Compound  Symmetry  System  Theory  Density of states within about 0.4 eV of the Fermi level [states/eV per atom]
V7Zn  R-3m  Al substituting for Zn, 1 in 4  optB86b-vdW  1.252
Ti2TaSn  P4/mmm, tetragonal  -  LDA  0.870